DFT results

Crystal	Space group	Case	Functional	Average lateral strain [%]
MoNb2S2Se4	P3m1, trigonal	uniaxial strain ε = +2.4% along [11-20]	rev-vdW-DF2	-0.544
lead cadmium selenide Pb3CdSe4	P4/mmm, tetragonal	uniaxial strain ε = -3% along [110]	r²SCAN	0.378
Rh5Co	P4/mmm	-3% uniaxial strain along [001]	GGA-PBEsol	1.052
chalcopyrite copper indium telluride	-	uniaxial strain ε = -0.75% along [001]	HSE	0.281
S2Se4W3	P3m1, trigonal	uniaxial strain ε = +0.5% along [11-20]	HSE06+D3	-0.068
hafnium titanium phosphide HfTiP	P-62m, hexagonal	uniaxial strain ε = +1% along [11-20]	r²SCAN	-0.263
tetragonal dimolybdenum nitride	-	uniaxial strain ε = +0.8% along [110]	r²SCAN	-0.246
Th-Bi compound ThBi	R-3m, rhombohedral	uniaxial strain ε = +1% along [0001]	GGA-PBEsol	-0.463
vanadium iron aluminum silicide VFe4AlSi2	R3m, rhombohedral	uniaxial strain ε = -0.8% along [0001]	r²SCAN	0.203
BInPSb	P3m1, trigonal	uniaxial strain ε = -1.2% along [1-100]	r²SCAN	0.225
tungsten molybdenum titanium selenide WMo2TiSe8	P3m1, trigonal	uniaxial strain ε = +1.2% along [11-20]	r²SCAN+D3(BJ)	-0.257
rubidium calcium magnesium antimonide Rb2CaMgSb2	P-4m2, tetragonal	uniaxial strain ε = +0.5% along [001]	HSE	-0.130
Sr2AlNbO6 (strontium aluminum niobate)	P4/mmm, tetragonal	uniaxial strain ε = -1% along [001]	HSE	0.232
rutile vanadium dioxide	P4_2/mnm, tetragonal	uniaxial strain ε = -2.4% along [110]	r²SCAN	0.396
zirconium nitride Zr6N	P-31m, trigonal	uniaxial strain ε = -0.5% along [11-20]	r²SCAN	0.137
Au-Cu compound Au3Cu2	P-3m1, trigonal	uniaxial strain ε = +3.6% along [11-20]	r²SCAN	-1.578
NbS (niobium monosulfide)	P-6m2, hexagonal	uniaxial strain ε = +0.75% along [1-100]	r²SCAN	-0.189
Pb2CGe	R3m	+0.75% uniaxial strain along [0001]	r²SCAN	-0.173
Fe-Ir-Cu compound FeIr6Cu	P4/mmm, tetragonal	uniaxial strain ε = -2.4% along [110]	r²SCAN	0.718
Sr2SnO4 (strontium orthostannate)	P4_2/ncm, tetragonal	uniaxial strain ε = -1% along [001]	HSE	0.362
USb2 (uranium diantimonide)	P4/nmm, tetragonal	uniaxial strain ε = +1% along [110]	GGA-PBEsol	-0.188
thulium copper germanide TmCuGe	P6_3mc, hexagonal	uniaxial strain ε = +2.4% along [11-20]	GGA-PBEsol	-1.054
CoO6Pb2Te	R-3, rhombohedral	uniaxial strain ε = +1.2% along [0001]	HSE	-0.373
Pt-In compound Pt3In2	P6_3/mmc, hexagonal	uniaxial strain ε = -1% along [1-100]	r²SCAN	0.312
α-boron	R-3m, rhombohedral	uniaxial strain ε = -0.8% along [11-20]	HSE	0.108
In2Ga2N3As	P3m1	-1.6% uniaxial strain along [0001]	r²SCAN	0.447
zirconium tin sulfide ZrSnS4	P-4m2, tetragonal	uniaxial strain ε = -3% along [001]	HSE	0.926
La-Pd-Au-Sn compound LaPdAuSn2	P4/nmm, tetragonal	uniaxial strain ε = -0.75% along [110]	r²SCAN	0.270
Ga4In3P3Sb4	R3m, rhombohedral	uniaxial strain ε = +2.25% along [0001]	r²SCAN	-0.469
Ba2S2Te2Zr	I4/mmm, tetragonal	uniaxial strain ε = -3% along [001]	HSE	0.424
Mg-La-Ag-Zn compound MgLa4Ag2Zn	R-3m, rhombohedral	uniaxial strain ε = +1% along [0001]	r²SCAN	-0.248
cesium sodium cadmium antimonide CsNaCd2Sb2	P-3m1, trigonal	uniaxial strain ε = -3% along [1-100]	r²SCAN	1.093